Calculated properties

PET-MAD-S 1.6+D3(BJ) (machine-learned potential) gives orthorhombic Cd2MgTe4Zn (Pmm2) a bulk modulus B0 of 41 GPa.

PBEsol predicts that B2 AlPt (Pm-3m) has a bulk modulus B0 of 203 GPa.

PET-MAD-S 1.6 (machine-learned potential) gives hexagonal AlN2SiZr4 (P-6m2) a bulk modulus B0 of 141 GPa.

PBEsol predicts that tetragonal CaGe3Mg4 (P4/mmm) has a bulk modulus B0 of 53 GPa.

PET-MAD-S 1.6 (machine-learned potential) predicts that tetragonal Ag2HgS4Sn (I-42m) has a bulk modulus B0 of 53 GPa.

PET-MAD-S 1.6 (machine-learned potential) gives tetragonal BaGa3Si (I4mm) a bulk modulus B0 of 53 GPa.

PBEsol predicts that cubic SeTeTi (F-43m) has a bulk modulus B0 of 43 GPa.

PBEsol gives tetragonal Al2CuNi (I-4m2) a bulk modulus B0 of 150 GPa.

PBEsol gives triclinic AsBr5IInNa2 (P1) a bulk modulus B0 of 18 GPa.

PET-MAD-S 1.6 (machine-learned potential) predicts that monoclinic AgGaSe3Zn (Cm) has a bulk modulus B0 of 55 GPa.

SevenNet-l3i5 (machine-learned potential) gives monoclinic Al2Ge2O7 (C2/m) a bulk modulus B0 of 160 GPa.

PBEsol predicts that rhombohedral CaSb2V (R3m) (remark: doubtful: it relaxed to a cell whose proportions differ from the given one's by over 8%) has a bulk modulus B0 of 58 GPa.